Computed values

Calculations on self-trapped holes (a peroxide at charge +2) in amorphous Ga-Zn oxide (Ga:Zn = 5:1) (Fermi energy at the CB minimum, relative to the defect-free film) with r²SCAN (remark: a learned potential made the glass; not checked against measurements, and a related check on crystals missed) yield a standard deviation over sites at the top of the valence band of the formation energy (charge +2) of 0.20 eV.